Simulation summary

We ran DFT (PBE) on L12 Pt₃Pb and found that its volumetric mass density is 18.69 g cm⁻³, its average nearest-neighbor distance is 2.920 Å, its a-axis length is 4.129 Å and its mean bond length between the Pb site and its 12 nearest neighbours is 2.920 Å. When it is measured, a = 4.058 Å (L1_2).
We ran rev-vdW-DF2 on trigonal Pb₂Si₄C₃Ge₃ [P3m1, No. 156] and found that its volumetric mass density is 5.940 g cm⁻³, its average nearest-neighbor distance is 2.156 Å, its a-axis length is 3.416 Å, its unit-cell edge length c is 21.60 Å and its mean first-shell distance ⟨R⟩ for the Pb site is 2.221 Å.
When Cu2NiSb [Fm-3m] is calculated with DFT (PBEsol), the volumetric mass density is 9.307 g cm⁻³, the average nearest-neighbor distance is 2.612 Å, the a-axis length is 6.032 Å and the mean bond length between the Sb site and its 8 nearest neighbours is 2.612 Å.
We ran DFT (PBE) on rhombohedral Hf₂Zr₃S₁₀ [R3̄m, No. 166] and found that its volumetric mass density is 5.191 g cm⁻³, its average nearest-neighbor distance is 2.689 Å, its a-axis length is 4.430 Å, its unit-cell edge length c is 53.71 Å and its mean bond length between the S site and its 4 nearest neighbours is 2.704 Å.
We ran DFT (PBEsol) on monoclinic AuBiTe₂O₈ [P2, No. 3] and found that its volumetric mass density is 7.205 g cm⁻³, its average nearest-neighbor distance is 1.964 Å, its a-axis length is 5.205 Å, its lattice constant b is 6.629 Å, its unit-cell edge length c is 5.387 Å and its ∠(a, c) of the conventional cell is 101.9 deg.
We ran DFT (PBEsol) on cubic Cs₂InAuBr₆ [Fm3̄m, No. 225] and found that its volumetric mass density is 5.403 g cm⁻³, its average nearest-neighbor distance is 2.951 Å, its a-axis length is 10.91 Å and its mean bond length between the Au site and its 6 nearest neighbours is 2.722 Å.
When trigonal Al₆N₅Sb [P3m1, No. 156] is calculated with DFT (PBEsol), the volumetric mass density is 3.813 g cm⁻³, the average nearest-neighbor distance is 1.965 Å, the a-axis length is 3.105 Å, the unit-cell edge length c is 18.44 Å and the mean bond length between the Sb site and its 4 nearest neighbours is 3.018 Å.
We ran DFT (PBEsol) on tetragonal Co₃BN₃ [P4/mmm, No. 123] (remark: not the ground state) and found that its volumetric mass density is 6.526 g cm⁻³, its average nearest-neighbor distance is 1.674 Å, its a-axis length is 2.695 Å, its unit-cell edge length c is 8.042 Å and its mean first-shell distance ⟨R⟩ for the Co site is 1.987 Å.
When trigonal Mg₂SSe [P3m1, No. 156] is calculated with DFT (PBEsol), the volumetric mass density is 2.731 g cm⁻³, the average nearest-neighbor distance is 2.485 Å, the a-axis length is 4.121 Å, the unit-cell edge length c is 13.20 Å and the mean bond length between the Mg site and its 4 nearest neighbours is 2.509 Å.
When Pb2HfSnO6 [Pmm2] is calculated with DFT (PBEsol), the volumetric mass density is 9.642 g cm⁻³, the average nearest-neighbor distance is 2.104 Å, the a-axis length is 4.109 Å, the lattice constant b is 5.773 Å and the unit-cell edge length c is 5.864 Å.
We ran DFT (PBEsol) on cubic TiSi₂ [Fm3̄m, No. 225] and found that its volumetric mass density is 3.406 g cm⁻³, its average nearest-neighbor distance is 2.544 Å, its a-axis length is 5.876 Å and its mean bond length between the Ti site and its 8 nearest neighbours is 2.544 Å. In the lab, TiSi2 (Fddd) shows a density of 4.043 g/cm³.
We ran DFT (PBE) on orthorhombic Ba₈Sb₂AsP [Amm2, No. 38] and found that its volumetric mass density is 4.843 g cm⁻³, its average nearest-neighbor distance is 3.426 Å, its a-axis length is 7.366 Å, its lattice constant b is 7.318 Å, its unit-cell edge length c is 18.42 Å and its mean bond length between the Sb site and its 9 nearest neighbours is 3.663 Å.
When GaAlSb2 [R3m] is calculated with DFT (r2SCAN), the volumetric mass density is 4.834 g cm⁻³, the average nearest-neighbor distance is 2.664 Å, the a-axis length is 4.356 Å, the unit-cell edge length c is 21.33 Å and the mean bond length between the Sb site and its 4 nearest neighbours is 2.667 Å.
We ran DFT (PBEsol) on monoclinic Pd₂GeSi [P2₁, No. 4] and found that its volumetric mass density is 8.741 g cm⁻³, its average nearest-neighbor distance is 2.481 Å, its a-axis length is 4.964 Å, its lattice constant b is 4.708 Å, its unit-cell edge length c is 5.129 Å and its ∠(a, c) of the conventional cell is 96.41 deg.
When rhombohedral GaAl₃O₆ [R32, No. 155] is calculated with DFT (PBEsol), the volumetric mass density is 4.614 g cm⁻³, the average nearest-neighbor distance is 1.881 Å, the a-axis length is 4.838 Å and the unit-cell edge length c is 26.28 Å.
When monoclinic W₂V₂SeTe₇ [Pm, No. 6] is calculated with rev-vdW-DF2, the volumetric mass density is 8.254 g cm⁻³, the average nearest-neighbor distance is 2.667 Å, the a-axis length is 6.340 Å, the lattice constant b is 3.463 Å, the unit-cell edge length c is 13.22 Å and the ∠(a, c) of the conventional cell is 92.03 deg.
When trigonal In₂GaAlO₄ [P312, No. 149] is calculated with DFT (PBEsol), the volumetric mass density is 6.628 g cm⁻³, the average nearest-neighbor distance is 2.024 Å, the a-axis length is 5.108 Å and the unit-cell edge length c is 12.98 Å.
When tetragonal GeBi₂Se₂Te₂ [I4̄m2, No. 119] is calculated with DFT (r2SCAN), the volumetric mass density is 7.126 g cm⁻³, the average nearest-neighbor distance is 2.921 Å, the a-axis length is 6.050 Å, the unit-cell edge length c is 11.51 Å and the mean bond length between the Bi site and its 6 nearest neighbours is 3.034 Å.
When trigonal GePbC [P3m1, No. 156] is calculated with DFT (PBEsol), the volumetric mass density is 8.425 g cm⁻³, the average nearest-neighbor distance is 2.221 Å, the a-axis length is 3.334 Å, the unit-cell edge length c is 11.96 Å and the mean first-shell distance ⟨R⟩ for the Pb site is 2.268 Å.
We ran rev-vdW-DF2 on hexagonal W₂SeTe₃ [P6̄m2, No. 187] (P3m1 atomic arrangement with 0% mixed pairs) and found that its volumetric mass density is 9.500 g cm⁻³, its average nearest-neighbor distance is 2.691 Å, its a-axis length is 3.474 Å and its unit-cell edge length c is 27.75 Å.
When tetragonal SiTa [I4̄m2, No. 119] is calculated with DFT (PBEsol), the volumetric mass density is 10.53 g cm⁻³, the average nearest-neighbor distance is 2.520 Å, the a-axis length is 4.839 Å, the unit-cell edge length c is 2.816 Å and the mean bond length between the Ta site and its 6 nearest neighbours is 2.619 Å.
When monoclinic AlRh [C2/m, No. 12] is calculated with DFT (PBE), the volumetric mass density is 7.718 g cm⁻³, the average nearest-neighbor distance is 2.574 Å, the a-axis length is 9.219 Å, the lattice constant b is 2.907 Å, the unit-cell edge length c is 4.314 Å and the ∠(a, c) of the conventional cell is 104.8 deg. In the lab, AlRh (Pm-3m) shows a density of 8.1 g/cm³ (X-ray).
We ran DFT (PBE) on WP [P63mc] and found that its volumetric mass density is 10.87 g cm⁻³, its average nearest-neighbor distance is 2.401 Å, its a-axis length is 3.047 Å, its unit-cell edge length c is 8.163 Å and its mean bond length between the P site and its 4 nearest neighbours is 2.413 Å. In the lab, WP (MnP-type, Pnma) shows a density of 12.3 g/cm³.
We ran PBE+D3(BJ) on trigonal WReSe₃Te [P3m1, No. 156] and found that its volumetric mass density is 9.972 g cm⁻³, its average nearest-neighbor distance is 2.558 Å, its a-axis length is 3.278 Å, its unit-cell edge length c is 13.15 Å and its mean bond length between the Re site and its 6 nearest neighbours is 2.624 Å.